PbSe (space group Pm-3m), at 4 GPa by MS-B86bl (remark: doubtful) -> density of electronic states g(E) within roughly 0.2 eV on either side of the Fermi level 0.434 states/eV per atom
CdPb3Se4 (space group I4/mmm) by MACE-MPA-0 (machine-learned potential) -> V/N 28.6 Å³ per atom
Ba5MgTe5S (space group Cm) by DFT-HSE06 -> computed minimum vertical band gap 2.572 eV
Br2Cl2H2LiRb (space group C2), -1.2% uniaxial strain along [010] by SevenNet-0 (machine-learned potential) -> V/N 27.5 Å³ per atom
ordered Ga0.4Al0.6P (space group R3m), +2.4% uniaxial strain along [11-20] by DFT-r2SCAN -> directional harmonic mean hole mass ⟨1/mh*⟩⁻¹ 0.306 m0, total energy per atom referenced to zero strain 4.905 meV per atom, σ (uniaxial, tension positive) 3.222 GPa
bismuth dioxide (space group C2/c), +3% biaxial strain in the (001) plane by DFT-r2SCAN -> average in-plane stress (σxx + σyy)/2 (tensile > 0) 4.659 GPa
CoP2U (space group P4/nmm), +3% uniaxial strain along [001] by DFT-PBEsol -> density of electronic states g(E) within roughly 0.2 eV on either side of the Fermi level 1.610 states/eV per atom, electron spin polarization in an energy window around EF 55.83 %, maximum local spin moment 1.427 μB, total energy per atom referenced to zero strain 3.543 meV per atom, σ (uniaxial, tension positive) 2.809 GPa
GaMn3Se8V (space group R3m), -1% biaxial strain in the (0001) plane by DFT-r2SCAN (remark: doubtful) -> total magnetic moment per atom 0.54 μB per atom
Zr2SnP (space group P63/mmc) by PET-OMat-S (machine-learned potential) -> B0 104 GPa
ordered GaSe0.5S0.5 (space group P2/m), +1% uniaxial strain along [010] by AK13 -> computed electronic band gap 1.89 eV
copper molybdate (space group C2/c) by DFT-HSE06 -> maximum local spin moment 0.770 μB
C6H2B2Cl2Se4 (space group P-1), -1% biaxial strain in the (001) plane by BEEF-vdW -> me* 1.20 m0
Cs2Li2NiPdSe4 (space group Pmm2) by r²SCAN+rVV10 -> me* 0.68 m0
BF15O3Te3 (space group P6_3/m), -1.5% biaxial strain in the (0001) plane by r²SCAN+D3(BJ) -> total energy per atom referenced to zero strain 1.068 meV per atom, average in-plane stress (σxx + σyy)/2 (tensile > 0) -0.862 GPa
Bi2Ti3VZr3 (space group P-62m) by HSE12 -> computed electronic band gap 0.00 eV
HfTiSe4 (space group C2/c) by DFT-r2SCAN (remark: doubtful: it includes the strain energy of another functional's geometry) -> energy per atom referenced to the C2/m atomic arrangement -0.082 meV per atom
dimolybdenum phosphide (space group I4/mcm), on the lattice of Mo2B by DFT-PBEsol -> density of electronic states g(E) within roughly 0.2 eV on either side of the Fermi level 0.588 states/eV per atom
GaInPSb (space group P3m1) by SCAN -> computed electronic band gap 0.24 eV
C2H6Zn (space group P2_1/c) by HSE12s -> computed minimum vertical band gap 5.758 eV
TiTaNbCo (space group F-43m), on the lattice of TiTaMoCo by DFT (LDA) -> total magnetic moment per atom 0.00 μB per atom
Ba5Cd5Zn (space group Amm2), -1% biaxial strain in the (001) plane by DFT-HSE06 -> computed electronic band gap 0.00 eV
NbO5Ta (space group Pm) by DFT (LDA) -> V/N 13.5 Å³ per atom
AsBe2P3Si2 (space group Fmm2), P1 order with 67% unlike pairs by DFT-PBEsol -> V/N 17.1 Å³ per atom
mercuric oxide (space group P6_3mc) by DFT-PBEsol -> 589 nm reflectivity 25.49 %, n at 589 nm 2.561, optical constant k at λ = 589 nm 1.034; vs observed: HgO (Pnma): refractive index 2.5 (293 K)
As4MgO8 (space group P-1) by DFT-r2SCAN -> median optical transition energy 7.274 eV
AlC2Hf7N2 (space group Pmm2), at 12 GPa by DFT-r2SCAN -> unit cell dimension a 3.213 Å, unit-cell parameter b 7.452 Å, unit cell dimension c 7.223 Å, density 12.76 g/cm^3, mean distance to the closest neighbouring atom 2.141 Å, minimum distance from Hf to its nearest neighbors 2.142 Å
Mg2S4Si (space group P-3m1) by DFT-HSE06 -> computed minimum vertical band gap 3.360 eV
AuS2Sr (space group R-3m) by DFT-PBEsol (remark: without LO-TO splitting) -> highest Γ-point phonon frequency 389 1/cm
AgAsCu2S3Se (space group Cm) by mBEEF -> threshold energy for strong absorption (10 per micrometer) 0.878 eV, 589 nm reflectivity 27.80 %, n at 589 nm 2.946, optical constant k at λ = 589 nm 0.866, n at 193 nm 2.320, optical constant k at λ = 193 nm 1.246
F6LiRbSi (space group P312) by BLYP -> computed minimum vertical band gap 7.012 eV
AlCo2Rh (space group P4/mmm) by DFT-HSE06 -> density of electronic states g(E) within roughly 0.2 eV on either side of the Fermi level 0.265 states/eV per atom, electron spin polarization in an energy window around EF -31.68 %, maximum local spin moment 2.195 μB
BiCZr6 (space group R-3) by r²SCAN+SOC -> density of electronic states g(E) within roughly 0.2 eV on either side of the Fermi level 0.482 states/eV per atom